| Crystal | Case | Theory | E(cation, optimized) − E(cation, neutral geometry) [eV] | Anion relaxation energy, E(relaxed) − E(at neutral geometry), for an anion in loosely bound fragments [eV] |
|---|---|---|---|---|
| gaseous NbCl5(NCMe) | name: (acetonitrile)pentachloroniobium | ωB97M-V//ωB97X-D3(BJ) | -0.98 | -0.58 |